Calculated properties

[r2SCAN+rVV10//rev-vdW-DF2] conversion of adsorbed CH2CC and adsorbed oxygen into adsorbed CHCC and adsorbed OH on Mo(111) (remark: not checked against measurements): reaction energy (each species adsorbed separately) = 0.53 eV
[ωB97M-V//ωB97X-D3(BJ)] gaseous WF2⁻, quartet, anion of: tungsten difluoride (remark: the doublet is spin-contaminated, so the true gap may differ much; a ground state's spin is unsure): electronic energy of the doublet relative to the quartet = 0.25 eV
[RPBE on rescaled r2SCAN geometries] zirconium nitride (No. 225), free-standing 0.92 nm thick (100) film, conduction along [001] at 300 K, 4 atomic planes thick (remark: not checked against measurements): ballistic conductance per width (Fermi level shifted by -0.2 eV) = 9.78 G₀/nm, ballistic conductance per width (Fermi level shifted by -0.1 eV) = 10.7 G₀/nm, ballistic conductance per width (Fermi level shifted by +0.1 eV) = 11.8 G₀/nm, ballistic conductance per width (Fermi level shifted by +0.2 eV) = 12.7 G₀/nm
[optB88-vdW//r2SCAN+rVV10] amorphous MoO3 slab with a surface OH density of 4.1 per nm², modeling the native oxide on molybdenum, reaction Mo(CO)6 → Mo(CO)5* + CO, lateral cell area: 1.46 nm² (remark: r2SCAN+rVV10 missed its lab check on barriers; from a constrained structure, not a true saddle; one patch of a glass that a learned potential made): activation barrier (from the adsorbed state) = 1.27 eV, transition-state energy (relative to the separated reactants) = 0.41 eV